r2SCAN gives Ba$_2$Rb$_2$O$_3$ [C2/m] a volume of 25.9 Å³ per atom.
HSE06 predicts that In$_4$Sb$_3$P [P$\bar{4}$3m] has a calculated least direct gap of 0.38 eV.
r2SCAN predicts that GaHo$_2$Si [P2$_1$/m] (remark: 4f moments left out; the magnetic order is undecided) has a largest atomic moment of 0.07 μB, a magnetisation of 0.05 T, a size of the spin polarisation at Fermi level of 9 % and a lead of parallel spins over the best other order of 1 meV per magnetic atom.
r2SCAN gives pyrite-type ZnSe2 [Pa-3] a shear modulus of 30 GPa and a Young's modulus of 79 GPa.
r2SCAN predicts that CoLi$_6$Cl$_8$ [Fm$\bar{3}$m] has a net moment of 0.00 μB per atom.
r2SCAN gives LaAuSn2 [P21/m] a bulk modulus of 61 GPa.
r2SCAN predicts that the Ni$_3$Pr$_2$Ge$_5$ (121) surface [Ibam] (no spin) has a surface energy of 1.20 J/m².
r2SCAN gives LiLaC$_2$N$_4$ [P2$_1$/m] a bulk modulus of 82 GPa.
r2SCAN+rVV10 predicts that NaBS$_2$ [R$\bar{3}$c] has a net moment of 0.00 μB per atom.
HSE06, with r2SCAN's spin-orbit correction predicts that CdAlAsSe [Pmn21] (light: lamp, lifetime: 1, gap: HSE06, bands: semilocal) has a calculated band gap in the cell of 1.90 eV.
r2SCAN predicts that In$_2$GeSe [I$\bar{4}$2d] has a calculated band gap of 0.17 eV.
r2SCAN gives ZnGaPS [Pmm2] a bulk modulus of 79 GPa.
r2SCAN gives Mn2Fe5Al [I4/mmm] a calculated band gap of 0.00 eV.
r2SCAN+U+rVV10 gives TiF$_3$ [C2/c] a bulk modulus of 29 GPa.
r2SCAN gives PbLi$_2$O$_3$ [C2/c] a bulk modulus of 92 GPa.
r2SCAN+rVV10 gives BeCu$_2$I$_4$ [I$\bar{4}$2m] a shear modulus of 15 GPa and a Young's modulus of 39 GPa.